{"formula": "silicon nitride wet-etch step in which two HF molecules cleave the Si-N bond of the model cluster Si(NHSiH3)2F-NHSiH3 in water", "case": "1 M pre-complexed etchant, +3 explicit H2O, associative route", "xc": "r²SCAN-D4/SMD//B3LYP-D4", "remark": "this method missed its lab check; ωB97M-V's Si-N barriers are far below those from measured etch rates", "overall free-energy barrier ΔG‡ (25 °C, largest climb from the reactants or any earlier minimum) [kJ/mol]": 41.9, "log10 of the reaction rate per bond in 1/s from the Eyring equation at 25 °C with the preassociated etchant complex at 1 M": 5.4}
{"formula": "the gas-phase dissociative ionization e⁻ + nPrCOOH → CH3CH2CHC(O)OH⁺ (rearranged) + H + 2 e⁻", "case": "parent molecule: butyric acid", "xc": "B2GP-PLYP-D3(BJ)//ωB97X-D3(BJ)", "remark": "this method's mean absolute error is over its lab check's limit", "thermochemical reaction threshold ΔE(0 K) [eV]": 10.54}